DFT results

ωB97M-V/C-PCM//B3LYP-D4 run on Si–Br hydrolysis of SiH3-Br (aqueous, HF-assisted), 3 further explicit waters, etchant at 1 mol/L, associative path (remark: this method missed its lab check; no saddle was found, so a constrained structure stands in for it) finished: free energy of the Si–O bond-forming transition state TS1 relative to the isolated reactants at 25 °C = 33.1 kJ/mol